Simulation summary

CaMg$_{5}$La$_{4}$ (P4/mmm, No. 123) by HSE03 => calculated band gap 0.00 eV
AgInP2Se6 (P-31c), sheet, 4 layers by rVV10 => mean electron mass 0.14 m_e
Ba$_{3}$NbFe$_{2}$O$_{9}$ (P-3m1, No. 164), neutral vacant Fe site, 30-atom supercell by DFT-HSE06 (remark: doubtful: the average over energy may be far from the value at the Fermi level itself, and can even change the other way) => density of states within about 0.4 eV of the Fermi level 0.093 states/eV per atom, spin polarisation near the Fermi level 64.77 %
NiSi (Pmmn), Co substituting for Si, 25% Co by DFT-HSE06 => density of states within about 0.4 eV of the Fermi level 0.437 states/eV per atom
Ta2WMoN4 (P3m1), neutral W-on-Ta antisite (site 2 of 2), 32-atom cell, from the pure elements by optB86b-vdW (remark: doubtful: it includes the strain energy of another functional's geometry) => defect formation energy 1.43 eV
Li$_{3}$UO$_{4}$ (I4/mmm, No. 139) by PBEsol+U => volume 10.4 Å³/atom
BaBiO3 (P-1), Se substituting for Bi (site 2 of 2), 1 in 6 by DFT-PBEsol => density of states within about 0.4 eV of the Fermi level 0.106 states/eV per atom
NbCo$_{3}$ (P3m1, No. 156), neutral vacant Co site (site 3 of 5), 36-atom supercell by DFT-PBEsol (remark: not the ground state) => density of states within about 0.4 eV of the Fermi level 1.387 states/eV per atom, spin polarisation near the Fermi level -21.09 %, net spin moment of the cell 14.94 μB, largest spin moment on one atom 1.232 μB
Sc4TiAs5 (I4/m), (100) surface, 8.4 Å film by DFT-PBEsol => density of states within about 0.2 eV of the Fermi level 0.412 states/eV per atom
TiNb$_{2}$Sn (F-43m, No. 216) by MACE-MPA-0 (machine-learned potential) => energy of formation -0.15 eV/atom
La$_{2}$Zn$_{4}$SnGe$_{3}$ (C222, No. 21), In substituting for Ge (4-fold site), 1 of 9 replaced by optB88-vdW => density of states within about 0.4 eV of the Fermi level 0.416 states/eV per atom
NbPd$_{7}$(100) surface (I4/mmm, No. 139), t$_{film}$ = 5.9 Å by DFT-HSE06 (remark: doubtful: it includes the strain energy of another functional's geometry) => surface energy 1.84 J/m2